Calculated properties

compound  symmetry  case  functional  calculated band gap [eV]
InGaAlSb3  Cm  +3% uniaxial strain along [001], other dimensions held  HSE06 hybrid DFT  0.76
Ge1 Pd1 Pt1  P6₃mc, no. 186  +1.2% biaxial strain parallel to (0001)  r2SCAN meta-GGA  0.00